Simulation summary

formula	symmetry	system	theory	remark	result	experiment
TaGeSi(0 0 1) slab	#5	t_film = 13.3 Å	PBE	doubtful: it includes the strain energy of another functional's geometry	surface energy 1.92 J/m²	-
galena (PbS)	Fm-3m	(110) surface, 4.2 Å film	PBE	doubtful: it includes the strain energy of another functional's geometry	surface energy 0.25 J/m²	-
tetragonal palladium(II) fluoride(0 0 1) slab	-	t_film = 5.2 Å	PBEsol	-	mean distance to the nearest neighbour 1.980 Å; distance between the film's outermost nuclei 3.227 Å; shortest distance between two atoms 1.957 Å	-
Hf4CN3	R-3m	neutral N vacancy (site 1 of 2), 32-atom cell	r2SCAN	-	mean outward shift of the defect site's first shell of neighbours 0.027 Å; largest shift of a host atom 0.038 Å	-
PtPd3Te4(10-10) slab	#164	t_film = 7.2 Å	PBEsol	-	surface energy 0.51 J/m²	-
Al3IrCo2	#164	-	PBEsol	-	transverse speed of sound in a polycrystal 3.530 km/s; elastic Debye temperature 510.1 K	-
L12 FePd3(1 1 1) slab	#221	t_film = 4.5 Å	PBE	-	spin polarisation near the Fermi level -59.14 %; largest spin moment on one atom 3.323 μB	-
FeNi(11-20) slab	#166	t_film = 8.7 Å	PBE	doubtful: it includes the strain energy of another functional's geometry	surface energy 2.59 J/m²	-
D019 InTi3(0001) slab	-	t_film = 7.1 Å	PBEsol	-	surface energy 1.95 J/m²	-
tetragonal scheelite bismuth vanadate(0 0 1) slab	-	t_film = 8.7 Å	HSE03	-	theoretical smallest direct gap 2.912 eV	-
anatase-type tin dioxide(1 0 0) slab	#141	t_film = 4.0 Å	LDA	-	ionization potential 7.64 eV	SnO2 (P42/mnm): ionisation energy 8.6 eV
MoWSe4	#12	2D sheet, N = 2 layers	CHGNet 0.3.0+D3(BJ) (machine-learned potential)	-	cleavage energy 0.54 J/m²	-